With HSE, we obtain for Cr_i–Zn_Si in diamond cubic elemental silicon (charge 0, spin 2, about Cs symmetry, nucleus: Si with 4 Si at 2.33 to 2.42 Å and 1 Cr at 2.54 Å, 2.54 Å from the atom with the most spin, mean of 2 alike) an integrated spin magnetization in the atom's Voronoi volume of 0.064 electrons, a site-projected net spin of s character (PAW sphere) of -0.003 electrons, a p-orbital spin population in the atom's PAW sphere of 0.009 electrons and a d-orbital spin population in the atom's PAW sphere of 0.007 electrons.
With DD-PBE0 on HSE06 geometries, we obtain for N on O's site next to Sc on Hf's site in monoclinic HfO2 [P21/c] (charge -1, spin 1/2, on the O site with 4 Hf at a mean 2.20 Å, about C1 symmetry, nucleus: Hf with 6 O at 2.08 to 2.24 Å and 1 N at 2.19 Å, 2.19 Å from the atom with the most spin) (remark: this charge is never the stable one) an integrated spin magnetization in the atom's Voronoi volume of -0.007 electrons.
Calculations on Te on O's site in monoclinic ZrO2 [P21/c] (charge +1, spin 1/2, on the O site with 3 Zr at a mean 2.09 Å, about C1 symmetry, nucleus: Te with 2 O at 2.40 to 2.64 Å and 4 Zr at 2.60 to 2.96 Å, part of the defect and with the most spin) with r2SCAN on HSE06 geometries (remark: this charge is never the stable one) yield an integrated spin magnetization in the atom's Voronoi volume of 0.434 electrons.
Calculations on Ga on Al's site next to Hf on Al's site in θ-Al2O3 [C2/m] (charge 0, spin 1/2, on the Al site with 4 O at a mean 1.77 Å and the Al site with 6 O at a mean 1.93 Å, about C1 symmetry, nucleus: Hf with 6 O at 2.02 to 2.25 Å, part of the defect and with the most spin) with r2SCAN on HSE06 geometries (remark: this charge is never the stable one) yield an integrated spin magnetization in the atom's Voronoi volume of 0.315 electrons.
Calculations on O_i–P_C in 4H-carborundum [P63mc, No. 186] (4H polytype, charge 0, spin 1/2, on the quasi-cubic site of C, about C1 symmetry, nucleus: Si with 1 O at 1.62 Å and 3 C at 1.85 to 1.89 Å, with the most spin) with r2SCAN on HSE06 geometries (remark: this charge is never the stable one; probably depends on the cell's size; sensitive to the k-mesh) yield an integrated spin magnetization in the atom's Voronoi volume of 0.170 electrons.
With DD-PBE0 on HSE06 geometries, we obtain for N on O's site next to Sr on Hf's site in HfZrO4 [Pc] (polar orthorhombic phase, Hf and Zr in alternate (001) planes, charge 0, spin 1/2, on the O site with 2 Hf and 1 Zr at a mean 2.11 Å, about C1 symmetry, nucleus: Hf with 7 O at 2.03 to 2.37 Å, 3.0 Å from the atom with the most spin) an integrated spin magnetization in the atom's Voronoi volume of 0.008 electrons.
With DD-PBE0 on HSE06 geometries, we obtain for Ge on Y's site next to a vacancy of Y in cubic Y2O3 [Ia-3] (charge -1, spin 1/2, on the Y site with 6 O at a mean 2.28 Å and the Y site with 6 O at a mean 2.28 Å, about C1 symmetry, nucleus: Y with 6 O at 2.20 to 2.49 Å, 2.21 Å from the atom with the most spin) (remark: this charge is never the stable one) an integrated spin magnetization in the atom's Voronoi volume of -0.011 electrons.
Calculations on V_O–Hf_La in A-type lanthanum(III) oxide (charge -2, spin 3/2, on the O site with 4 La at a mean 2.39 Å, about C3v symmetry, nucleus: La with 6 O at 2.39 to 2.97 Å, with the most spin, mean of 3 alike) with HSE (remark: the ground state is unsure) yield an integrated spin magnetization in the atom's Voronoi volume of 0.471 electrons, a site-projected net spin of s character (PAW sphere) of 0.006 electrons, a p-orbital spin population in the atom's PAW sphere of 0.021 electrons, a d-orbital spin population in the atom's PAW sphere of 0.172 electrons and a f component of the site's PAW-sphere spin magnetisation of 0.024 electrons.
Calculations on Ag_Si in zinc-blende SiGe [F-43m, No. 216] (an ordered alloy, charge -2, spin 1/2, about C1 symmetry, nucleus: Si with 4 Ge at 2.39 to 2.41 Å, 2.39 Å from the atom with the most spin) with PBEsol on HSE06 geometries yield an integrated spin magnetization in the atom's Voronoi volume of 0.034 electrons.
With r2SCAN on HSE06 geometries, we obtain for N_O–F_O in sinoite (disilicon dinitride oxide) (charge +1, spin 1/2, about Cs symmetry, nucleus: F with 2 Si at 1.78 to 1.79 Å, part of the defect, 3.04 Å from the atom with the most spin) an integrated spin magnetization in the atom's Voronoi volume of -0.001 electrons.
With HSE, we obtain for Zn_Ga–Ga_As in zinc-blende gallium monoarsenide [F-43m, No. 216] (charge 0, spin 1/2, about Cs symmetry, nucleus: Ga with 3 Ga at 2.40 to 2.50 Å, part of the defect and with the most spin) (remark: probably depends on the cell's size) an integrated spin magnetization in the atom's Voronoi volume of 0.228 electrons, a site-projected net spin of s character (PAW sphere) of -0.004 electrons, a p-orbital spin population in the atom's PAW sphere of 0.201 electrons and a d-orbital spin population in the atom's PAW sphere of 0.010 electrons.
With DD-PBE0 on HSE06 geometries, we obtain for Hg_Si in β-trisilicon tetranitride (charge 0, spin 1, about Cs symmetry, nucleus: Si with 4 N at 1.71 to 1.73 Å, 1.73 Å from the atom with the most spin) an integrated spin magnetization in the atom's Voronoi volume of 0.007 electrons.
Calculations on Cr_Ti in tetragonal strontium titanium oxide [I4/mcm, No. 140] (charge +1, spin 1/2, about C1 symmetry, nucleus: Ti with 6 O at 1.83 to 2.09 Å, 3.94 Å from the atom with the most spin) with r2SCAN on HSE06 geometries (remark: some of the distortion may be the host's own) yield an integrated spin magnetization in the atom's Voronoi volume of 0.002 electrons.
Calculations on Pt_Sn in cassiterite (tin(IV) oxide) (charge +1, spin 1/2, about D2h symmetry, nucleus: Sn with 6 O at 2.06 to 2.07 Å, 4.77 Å from the atom with the most spin, mean of 4 alike) with PBEsol on HSE06 geometries yield an integrated spin magnetization in the atom's Voronoi volume of 0.000 electrons.
Calculations on Mn on B's site in BN [F-43m] (charge 0, spin 2, about D2d symmetry, nucleus: Mn with 4 N at 1.81 to 1.82 Å, part of the defect and with the most spin) with r2SCAN on HSE06 geometries (remark: the ground state is unsure) yield an integrated spin magnetization in the atom's Voronoi volume of 3.415 electrons.
Calculations on N_C–Be_C in cubic diamond (carbon) (charge +1, spin 1, about C3v symmetry, nucleus: C with 4 C at 1.54 Å, 3.8 Å from the atom with the most spin, mean of 6 alike) with r2SCAN on HSE06 geometries yield an integrated spin magnetization in the atom's Voronoi volume of 0.010 electrons.
With HSE, we obtain for V_P–N_P in zinc-blende gallium monophosphide [F-43m, No. 216] (charge 0, spin 1/2, about C1 symmetry, nucleus: Ga with 3 P at 2.38 to 2.48 Å, 3.94 Å from the atom with the most spin) (remark: this charge is never the stable one) an integrated spin magnetization in the atom's Voronoi volume of 0.077 electrons, a site-projected net spin of s character (PAW sphere) of 0.032 electrons, a p-orbital spin population in the atom's PAW sphere of 0.033 electrons and a d-orbital spin population in the atom's PAW sphere of 0.002 electrons.
With HSE, we obtain for F on O's site next to S on O's site in α-quartz SiO2 [P3221] (charge 0, spin 1/2, about C1 symmetry, nucleus: Si with 2 O at 1.62 to 1.64 Å and 1 S at 2.11 Å, with the most spin) (remark: this charge is never the stable one) an integrated spin magnetization in the atom's Voronoi volume of 0.592 electrons, a site-projected net spin of s character (PAW sphere) of 0.115 electrons, a p-orbital spin population in the atom's PAW sphere of 0.167 electrons and a d-orbital spin population in the atom's PAW sphere of 0.014 electrons.
Calculations on P_In–P_In in cubic indium monophosphide [F-43m, No. 216] (charge -1, spin 1/2, about C1 symmetry, nucleus: In with 4 P at 2.55 to 2.58 Å, 4.41 Å from the atom with the most spin) with PBEsol on HSE06 geometries (remark: this charge is never the stable one) yield an integrated spin magnetization in the atom's Voronoi volume of 0.028 electrons.
With HSE, we obtain for Ga on Mg's site next to Sc on Mg's site in MgO [Fm-3m] (charge -1, spin 1/2, about C2v symmetry, nucleus: Sc with 6 O at 2.15 to 2.32 Å, part of the defect and with the most spin) an integrated spin magnetization in the atom's Voronoi volume of 0.674 electrons, a site-projected net spin of s character (PAW sphere) of 0.007 electrons, a p-orbital spin population in the atom's PAW sphere of 0.011 electrons and a d-orbital spin population in the atom's PAW sphere of 0.650 electrons.
With HSE, we obtain for F on O's site next to a vacancy of Si in ZrSiO4 [I41/amd] (charge 0, spin 1/2, about Cs symmetry, nucleus: Si with 4 O at 1.62 to 1.63 Å, 3.38 Å from the atom with the most spin) an integrated spin magnetization in the atom's Voronoi volume of 0.000 electrons.
Calculations on Y_Hf–Al_Si in hafnon (hafnium(IV) silicate) (charge -1, spin 1/2, about Cs symmetry, nucleus: Si with 4 O at 1.62 to 1.63 Å, 3.49 Å from the atom with the most spin, mean of 2 alike) with PBEsol on HSE06 geometries yield an integrated spin magnetization in the atom's Voronoi volume of 0.000 electrons.